PET-OMat-S (machine-learned potential) predicts that Bi_Te^{0} (next to 3 Ge) in a sheet of GeBi2Te4 (under +1% of biaxial strain in its plane, 28-atom cell, from the pure elements) has a defect formation energy of 0.91 eV.
LDA gives V_P^{0} (next to 1 Ga and 3 In) in In3GaP4 (indium gallium phosphide) (Amm2) (32-atom cell, from the pure elements) (remark: doubtful: it includes the strain energy of another functional's geometry) a defect formation energy of 2.62 eV.
PBE predicts that V_S^{0} (site 2 of 3) in Ga4SeS3 (P3m1) (under -0.8% of biaxial strain in the (0001) plane, 32-atom cell, from the pure elements) (remark: doubtful: it includes the strain energy of another functional's geometry) has a defect formation energy of 2.80 eV.
SevenNet-0 (machine-learned potential) gives V_Br^{0} in NaBiAsBr (R3m) (28-atom cell, from the pure elements) (remark: doubtful: it includes the strain energy of another functional's geometry) a defect formation energy of 1.96 eV.
PBE gives C_i^{0} in La-Pd-Zn compound LaPd2Zn (P6_3/mmc) (32-atom cell, from the pure elements) (remark: doubtful: it includes the strain energy of another functional's geometry) a defect formation energy of 2.62 eV.
r2SCAN gives a neutral Si-on-C antisite (next to 1 Hf and 3 Si) in HfSiC2 (P63mc) (under +0.8% of biaxial strain in the (0001) plane (on the ordered crystal's own axes), 32-atom cell, from the pure elements) a defect formation energy of 0.93 eV.
SevenNet-l3i5 (machine-learned potential) gives C_i^{0} in Mn (Fm-3m) (27-atom cell, from the pure elements) a defect formation energy of 0.17 eV.
PBE predicts that Pt_Ti^{0} in half-Heusler TiPtSn (24-atom cell, from the pure elements) (remark: doubtful: it includes the strain energy of another functional's geometry) has a defect formation energy of 3.26 eV.
PBE+D3(BJ) gives a neutral B vacancy in zinc-blende BP (F-43m) (54-atom cell, P-rich) (remark: doubtful: it includes the strain energy of another functional's geometry) a defect formation energy of 2.87 eV.
MACE-MPA-0 (machine-learned potential) predicts that O_i^{0} in face-centered cubic Al (27-atom cell, from the pure elements) has a defect formation energy of -4.01 eV.
PBE gives V_O^{0} in cubic double perovskite Ba2MgReO6 (30-atom cell, from the pure elements) a defect formation energy of 4.92 eV.
PET-OMat-S (machine-learned potential) predicts that V_Cd^{0} (site 1 of 2) in Cd2Zn2S3Se (P3m1) (32-atom cell, from the pure elements) has a defect formation energy of 3.50 eV.
PBEsol predicts that a neutral In-on-As antisite (next to 3 Ga and 1 In) in InGaAs2 (P3m1) (36-atom cell, from the pure elements) has a defect formation energy of 1.92 eV.
vdW-DF-cx predicts that Cd_i^{0} in CdAs2 (cadmium arsenide) (I4_122) (24-atom cell, As-rich) (remark: doubtful: it includes the strain energy of another functional's geometry) has a defect formation energy of 0.92 eV.
PBEsol predicts that V_Sn^{0} in PbAl2SnO6 (lead aluminum tin oxide) (R3) (40-atom cell, from the pure elements) has a defect formation energy of 4.93 eV.
MS2 gives V_B^{0} in a sheet of BN (32-atom cell, N-rich) (remark: doubtful: it includes the strain energy of another functional's geometry) a defect formation energy of 7.43 eV.